Calculated properties

Ba₂Cu₅Pt₅ [Pmmm, #47] was studied in r²SCAN, where its Ba 5p electron count per atom (filled states) equals 6.0, its Ba 5p-band center vs. E_F (occupied states) equals -13.02 eV, its Pt 5d electron count per atom (filled states) equals 9.2, its Pt 5d-band center vs. E_F (occupied states) equals -2.91 eV, its Cu 3d electron count per atom (filled states) equals 9.8 and its Cu 3d-band center vs. E_F (occupied states) equals -2.58 eV.